Computed values

r²SCAN+rVV10//rev-vdW-DF2 gives an adlayer of atomic Ru on Ru/Si-terminated CsCl-type RuSi(110) (surface cell area 0.97 nm²) (remark: not checked against measurements; may include the slab's own magnetism; the program warned about an electronic state) an average formation energy per adsorbate at a coverage of 16.5 nm⁻², relative to bulk Ru of 0.72 eV.

RPBE//rev-vdW-DF2 predicts that an adlayer of atomic Cl on Si-terminated Mo3Si(110) (1.35 nm² cell) (remark: not checked against measurements; the surface itself rearranges; at best metastable in rev-vdW-DF2; may be far too high, as forms that rebuild the surface were set aside) has an E<sub>f</sub> per adsorbate at 13.3 nm⁻² (average, referenced to Cl<sub>2</sub>(g)) of -0.84 eV.